DFT results

Within r²SCAN+rVV10, one triplet O2 molecule in amorphous SiOₓ with x = 1.75 (modelled as Si40O70) (at one cell's bottleneck, in a ring of 7 Si and 6 O atoms, centred 2.34 Å from the nearest atom of the undisturbed glass, closest contact O to O 2.63 Å, at the transition state) (remark: the glass is a bond-switching model; the search can miss sites where the gas takes an electron or reacts) is found to have a highest harmonic frequency of the guest (host atoms fixed) of 1620 cm⁻¹, a 2nd highest guest harmonic frequency in the frozen-host approximation of 240 cm⁻¹, an ω$_{harm}$ of the guest (3rd highest mode, fixed host) of 210 cm⁻¹, a rigid-host harmonic frequency ω of guest mode 4 (in descending order of frequency) of 150 cm⁻¹ and a rigid-host harmonic frequency ω of guest mode 5 (in descending order of frequency) of 110 cm⁻¹.

Within r²SCAN+rVV10, one N2 molecule in silicon-rich hydrogenated amorphous silicon nitride (SiN:H) with 13% H (modelled as Si52N56H16) (at one cell's bottleneck, in a ring of 8 Si and 6 N atoms, centred 1.22 Å from the nearest atom of the undisturbed glass, closest contact N to H 2.03 Å, at the transition state) (remark: the glass is a bond-switching model; for the intact gas, which may also react with the glass) is found to have a highest harmonic frequency of the guest (host atoms fixed) of 2380 cm⁻¹, a 2nd highest guest harmonic frequency in the frozen-host approximation of 360 cm⁻¹, an ω$_{harm}$ of the guest (3rd highest mode, fixed host) of 280 cm⁻¹, a rigid-host harmonic frequency ω of guest mode 4 (in descending order of frequency) of 230 cm⁻¹ and a rigid-host harmonic frequency ω of guest mode 5 (in descending order of frequency) of 210 cm⁻¹.

One Kr atom in a-GeSe$_{2}$ (at rest in the lowest-energy site of one cell, centered 1.89 Å from the nearest atom of the pristine glass, shortest contact Kr–Se 3.53 Å) was studied in r²SCAN+rVV10 (remark: a learned potential made the glass; counted from a lower form of the glass), where its highest harmonic frequency of the guest (host atoms fixed) equals 70 cm⁻¹, its 2nd highest guest harmonic frequency in the frozen-host approximation equals 50 cm⁻¹ and its ω$_{harm}$ of the guest (3rd highest mode, fixed host) equals 30 cm⁻¹.

One Kr atom in a-Ga$_{2}$O$_{3}$ (at rest in the lowest-energy site of one cell, centered 2.58 Å from the nearest atom of the pristine glass, shortest contact Kr–O 2.89 Å) was studied in r²SCAN+rVV10 (remark: a learned potential made the glass), where its highest harmonic frequency of the guest (host atoms fixed) equals 130 cm⁻¹, its 2nd highest guest harmonic frequency in the frozen-host approximation equals 120 cm⁻¹ and its ω$_{harm}$ of the guest (3rd highest mode, fixed host) equals 80 cm⁻¹.

Within r²SCAN+rVV10, one He atom in a-La$_{2}$Si$_{2}$O$_{7}$ (at one cell's bottleneck, in a ring of 2 La, 2 Si and 4 O atoms, centred 1.91 Å from the nearest atom of the undisturbed glass, closest contact He to O 2.24 Å, at the transition state) (remark: a learned potential made the glass) is found to have a highest harmonic frequency of the guest (host atoms fixed) of 650 cm⁻¹ and a 2nd highest guest harmonic frequency in the frozen-host approximation of 460 cm⁻¹.

Within r²SCAN+rVV10, one H2O molecule in a-Nb$_{2}$O$_{5}$ (at one cell's bottleneck, in a ring of 8 Nb and 8 O atoms, centred 2.13 Å from the nearest atom of the undisturbed glass, closest contact H to O 1.68 Å, at the transition state) (remark: a learned potential made the glass; for the intact gas, which may also react with the glass; the energy may include a settling of the glass; a lower path may be missing) is found to have a highest harmonic frequency of the guest (host atoms fixed) of 3710 cm⁻¹, a 2nd highest guest harmonic frequency in the frozen-host approximation of 3460 cm⁻¹, an ω$_{harm}$ of the guest (3rd highest mode, fixed host) of 1620 cm⁻¹, a rigid-host harmonic frequency ω of guest mode 4 (in descending order of frequency) of 650 cm⁻¹, a rigid-host harmonic frequency ω of guest mode 5 (in descending order of frequency) of 540 cm⁻¹ and a rigid-host harmonic frequency ω of guest mode 6 (in descending order of frequency) of 420 cm⁻¹.

One CH4 molecule in a-As$_{2}$Se$_{3}$ (at rest in the lowest-energy site of one cell, centered 3.05 Å from the nearest atom of the pristine glass, shortest contact H–As 2.98 Å) was studied in r²SCAN+rVV10 (remark: a learned potential made the glass), where its rigid-host harmonic frequency ω of guest mode 13 (in descending order of frequency) equals 130 cm⁻¹ and its rigid-host harmonic frequency ω of guest mode 14 (in descending order of frequency) equals 110 cm⁻¹.

Within r²SCAN+rVV10, one NH3 molecule in a-GeS$_{2}$ (at one cell's bottleneck, in a ring of 9 Ge and 9 S atoms, centred 2.21 Å from the nearest atom of the undisturbed glass, closest contact N to Ge 2.17 Å, at the transition state) (remark: a learned potential made the glass; a lower path may be missing; the top is approximate, as no saddle converged) is found to have a highest harmonic frequency of the guest (host atoms fixed) of 3510 cm⁻¹, a 2nd highest guest harmonic frequency in the frozen-host approximation of 3470 cm⁻¹, an ω$_{harm}$ of the guest (3rd highest mode, fixed host) of 3340 cm⁻¹, a rigid-host harmonic frequency ω of guest mode 4 (in descending order of frequency) of 1600 cm⁻¹, a rigid-host harmonic frequency ω of guest mode 5 (in descending order of frequency) of 1580 cm⁻¹ and a rigid-host harmonic frequency ω of guest mode 6 (in descending order of frequency) of 1240 cm⁻¹.

One N2 molecule in a-CaMgSi$_{2}$O$_{6}$ (at rest in the lowest-energy site of one cell, centered 2.26 Å from the nearest atom of the pristine glass, shortest contact N–O 2.43 Å) was studied in r²SCAN+rVV10 (remark: a learned potential made the glass), where its highest harmonic frequency of the guest (host atoms fixed) equals 2500 cm⁻¹, its 2nd highest guest harmonic frequency in the frozen-host approximation equals 280 cm⁻¹, its ω$_{harm}$ of the guest (3rd highest mode, fixed host) equals 270 cm⁻¹, its rigid-host harmonic frequency ω of guest mode 4 (in descending order of frequency) equals 230 cm⁻¹, its rigid-host harmonic frequency ω of guest mode 5 (in descending order of frequency) equals 170 cm⁻¹ and its rigid-host harmonic frequency ω of guest mode 6 (in descending order of frequency) equals 150 cm⁻¹.

One triplet O2 molecule in a-ZrO$_{2}$ (at rest in the lowest-energy site of one cell, centered 1.92 Å from the nearest atom of the pristine glass, shortest contact O–Zr 2.37 Å) was studied in r²SCAN+rVV10 (remark: a learned potential made the glass; the search can miss sites where the gas takes an electron or reacts), where its highest harmonic frequency of the guest (host atoms fixed) equals 1480 cm⁻¹, its 2nd highest guest harmonic frequency in the frozen-host approximation equals 310 cm⁻¹, its ω$_{harm}$ of the guest (3rd highest mode, fixed host) equals 250 cm⁻¹, its rigid-host harmonic frequency ω of guest mode 4 (in descending order of frequency) equals 240 cm⁻¹, its rigid-host harmonic frequency ω of guest mode 5 (in descending order of frequency) equals 150 cm⁻¹ and its rigid-host harmonic frequency ω of guest mode 6 (in descending order of frequency) equals 120 cm⁻¹.

Within r²SCAN+rVV10, one H2 molecule in a-SnO$_{2}$ (at rest in the lowest-energy site of one cell, centered 1.91 Å from the nearest atom of the pristine glass, shortest contact H–O 1.84 Å) (remark: a learned potential made the glass; for the intact gas, which may also react with the glass) is found to have a highest harmonic frequency of the guest (host atoms fixed) of 4080 cm⁻¹, a 2nd highest guest harmonic frequency in the frozen-host approximation of 770 cm⁻¹, an ω$_{harm}$ of the guest (3rd highest mode, fixed host) of 670 cm⁻¹, a rigid-host harmonic frequency ω of guest mode 4 (in descending order of frequency) of 550 cm⁻¹, a rigid-host harmonic frequency ω of guest mode 5 (in descending order of frequency) of 500 cm⁻¹ and a rigid-host harmonic frequency ω of guest mode 6 (in descending order of frequency) of 390 cm⁻¹.

One H2O molecule in organosilicate glass (SiCOH) with two methyl groups to three Si (modelled as Si27C18O45H54) (at one cell's bottleneck, in a ring of 12 Si and 12 O atoms, centred 2.22 Å from the nearest atom of the undisturbed glass, closest contact H to H 1.95 Å, at the transition state) was studied in r²SCAN+rVV10 (remark: the glass is a bond-switching model; a lower path may be missing), where its rigid-host harmonic frequency ω of guest mode 7 (in descending order of frequency) equals 190 cm⁻¹ and its rigid-host harmonic frequency ω of guest mode 8 (in descending order of frequency) equals 120 cm⁻¹.

One Ar atom in a-WO$_{3}$ (at the transition state in the bottleneck of one simulation cell, centered 3.4 Å from the nearest atom of the unperturbed glass, shortest contact Ar···O 3.40 Å) was studied in r²SCAN+rVV10 (remark: a learned potential made the glass; its cells are open ones, with large voids; one of the path's saddles is unconfirmed, so the barrier may be too low), where its highest harmonic frequency of the guest (host atoms fixed) equals 30 cm⁻¹.

One N2 molecule in a-Al$_{3}$O$_{3}$N (at rest in the lowest-energy site of one cell, centered 2.08 Å from the nearest atom of the pristine glass, shortest contact N–O 2.34 Å) was studied in r²SCAN+rVV10 (remark: a learned potential made the glass; for the intact gas, which may also react with the glass), where its highest harmonic frequency of the guest (host atoms fixed) equals 2400 cm⁻¹, its 2nd highest guest harmonic frequency in the frozen-host approximation equals 370 cm⁻¹, its ω$_{harm}$ of the guest (3rd highest mode, fixed host) equals 320 cm⁻¹, its rigid-host harmonic frequency ω of guest mode 4 (in descending order of frequency) equals 200 cm⁻¹, its rigid-host harmonic frequency ω of guest mode 5 (in descending order of frequency) equals 170 cm⁻¹ and its rigid-host harmonic frequency ω of guest mode 6 (in descending order of frequency) equals 130 cm⁻¹.

Within r²SCAN+rVV10, one Xe atom in bond-switch-generated a-SiO$_{2}$ of normal density (at rest in the lowest-energy site of one cell, centered 3.22 Å from the nearest atom of the pristine glass, shortest contact Xe–O 3.30 Å) (remark: the glass is a bond-switching model) is found to have a highest harmonic frequency of the guest (host atoms fixed) of 80 cm⁻¹, a 2nd highest guest harmonic frequency in the frozen-host approximation of 40 cm⁻¹ and an ω$_{harm}$ of the guest (3rd highest mode, fixed host) of 40 cm⁻¹.

Within r²SCAN+rVV10, one He atom in amorphous TiSi2O6 (at one cell's bottleneck, in a ring of 1 Ti, 7 Si and 8 O atoms, centred 1.73 Å from the nearest atom of the undisturbed glass, closest contact He to O 2.40 Å, at the transition state) (remark: a learned potential made the glass) is found to have a highest harmonic frequency of the guest (host atoms fixed) of 390 cm⁻¹ and a 2nd highest guest harmonic frequency in the frozen-host approximation of 290 cm⁻¹.

One H2O molecule in a-ZrSiO$_{4}$ (at one cell's bottleneck, in a ring of 4 Zr, 2 Si and 6 O atoms, centred 2.03 Å from the nearest atom of the undisturbed glass, closest contact H to O 1.63 Å, at the transition state) was studied in r²SCAN+rVV10 (remark: a learned potential made the glass; for the intact gas, which may also react with the glass; a lower path may be missing), where its rigid-host harmonic frequency ω of guest mode 7 (in descending order of frequency) equals 380 cm⁻¹ and its rigid-host harmonic frequency ω of guest mode 8 (in descending order of frequency) equals 300 cm⁻¹.